Computed values

At the DFT (r2SCAN) level, NpRhIr2B2 (#65) shows an absolute local spin moment on Np including SOC of 3.44 Bohr magnetons and a total spin magnetic moment with spin-orbit coupling of 3.60 μB per formula unit.
At the DFT (r2SCAN) level, Ca2AgUS5 (#36) shows an absolute local spin moment on U including SOC of 1.07 Bohr magnetons.